Simulation summary

According to r2SCAN+rVV10, a shorted capacitor of wurtzite Al0.67Sc0.33N (0001) between Ti-ended TiN(111) electrodes (8 cation planes thick, ordered alloy with zigzag chains of the rarer cation, rock-salt TiN strained to fit the film, abrupt single-domain model, with Ta in place of the metal of the electrode's first plane at its top interface, polarized away from the top interface, at the interface that the polarization points toward) (remark: not checked against measurements; the electrode is strained by up to 5.6%; an electrode reconstructed) has a density of atomic contacts across the interface between film-side Sc and electrode-side Ti of 25.3 per nm², a minimum d(Sc–Ti) across the interface (film Sc, electrode Ti) of 2.79 Å, a ⟨d⟩ of Sc(film)–Ti(electrode) contacts of 3.66 Å, a density of atomic contacts across the interface between film-side Al and electrode-side Ti of 21.7 per nm², a minimum d(Al–Ti) across the interface (film Al, electrode Ti) of 2.96 Å and a ⟨d⟩ of Al(film)–Ti(electrode) contacts of 2.99 Å.